{"formula": "Hf3InN4", "sg": "Pm-3m", "case": "neutral Hf vacancy (V_Hf), 64-atom supercell, elemental reference states", "xc": "PET-MAD-S 1.6 (machine-learned potential)", "ΔEf [eV]": 1.67}
{"formula": "AgInCr4Se8", "sg": "F-43m", "case": "neutral Se vacancy (V_Se) (next to 3 Cr and 1 In), 28-atom supercell, elemental reference states", "xc": "DFT-PBEsol", "ΔEf [eV]": 2.25}